Task: estimate the HSE06 hybrid DFT result for Ta in place of Al in the a-Al₂O₃ stack between TaN(001) electrodes, with an added 4.8 O/nm² (2.4 Å from the electrode's outer plane at interface 1, at a site bonded to 4 O, 8.0×10¹³ per cm²) (remark: one site in one model; includes a wider rearrangement of the stack; only its sign was checked against measurements).
Answer: shift of the electron barrier (positive if the effective work function rises) 0.04 eV

Q: What does transition-state theory on ωB97M-V//r2SCAN+rVV10 give for tetrakis(dimethylamido)titanium adsorbed on a full inhibitor layer of bis(dimethylamino)dimethylsilane (bound by SiMe2(NMe2)2 + H* → SiC4H12N* + C2H7N; 2.1 per nm²) on amorphous SiO2 with 4.1 OH per nm² (1.45 nm² cell, gas at 10 Pa) (remark: not checked against measurements; one patch of a glass that a learned potential made; the slab has a lower form; with estimated vibrations)?
A: The log10 of the equilibrium fractional coverage by the intact molecule, ignoring reactions (250 °C) is -8.1.

Task: estimate the a mean-field microkinetic model on r2SCAN+rVV10//rev-vdW-DF2 (worse than guessing on published processes) result for thermal ALD of Rh on Rh(111) from RhCl3, then B2H6 (doses: 10 Pa for 2 s then 100 Pa for 10 s, with 5 s purges) (remark: this model missed its lab check; saturation is unsure, as dense layers rebuild the surface; the slab's lower magnetic state isn't used; no growth of Rh, with solid B favoured; that may be false, as this functional puts deposition too far uphill).
Answer: net Rh growth per cycle (100 °C) 0.00 atoms/nm²

Q: What does r2SCAN+rVV10 give for the reaction Ru(EtCp)2 → C14H17Ru* + H* (by C-H scission; Ru(EtCp)2 = bis(ethylcyclopentadienyl)ruthenium) at a full inhibitor layer of acetylacetone (enol) (bound by Hacac → C5H7O2* + ½ H2; 2.7 per nm²) on pristine Cu(111) (1.48 nm² supercell) (remark: an unconfirmed saddle; the inhibitors move aside, over an unknown barrier)?
A: The reacting C-H distance at the transition state is 1.67 Å, the reacting H-Cu distance at the transition state is 1.59 Å and the reacting C-Cu distance at the transition state is 2.02 Å.

Task: estimate the HSE06 hybrid DFT result for a zinc dopant on an indium site in w-InN (remark: an unsure finite-size correction; this method missed its lab check on levels).
Answer: zero phonon line (electron capture at charge 0) 0.40 eV, relaxation energy (electron capture at charge 0) 0.85 eV, mean phonon energy (electron capture at charge 0) 29 meV, lower bound on the Huang Rhys factor (electron capture at charge 0) 29.1 and classical barrier to nonradiative capture (electron capture at charge 0) 0.06 eV

Task: estimate the LAK on r2SCAN geometries result for an O atom (bonded to 1 In and 2 Ga at 1.89 to 2.19 Å) in reduced-density amorphous InGaZnO₄ (ρ = 5.24 g cm⁻³) (defect-free, melt-quenched sample 4) (remark: such values missed their lab check; a learned potential made the glass).
Answer: quadrupole coupling C_Q of ¹⁷O 4.88 MHz

Q: What does rev-vdW-DF2//r2SCAN+rVV10 give for HfCl4 adsorbed on a full inhibitor layer of pyridine (bound by pyridine → C5H4N* + H*; 3.8 per nm²), less one molecule per cell, on clean C54-TiSi₂(001) (1.57 nm² supercell) (remark: not checked against measurements; the slab has a lower form)?
A: The molecular adsorption energy (negative if bound) is -0.93 eV.

Task: estimate the ωB97X-D3(BJ) result for gaseous AlF(OH)⁻ (singlet, anion of: fluoro(hydroxo)aluminium).
Answer: harmonic wavenumber (mode 1 of 6 in ascending order) 250 cm-1, harmonic wavenumber (mode 2 of 6 in ascending order) 371 cm-1, harmonic wavenumber (mode 3 of 6 in ascending order) 630 cm-1, harmonic wavenumber (mode 4 of 6 in ascending order) 672 cm-1, harmonic wavenumber (mode 5 of 6 in ascending order) 722 cm-1 and harmonic wavenumber (mode 6 of 6 in ascending order) 3888 cm-1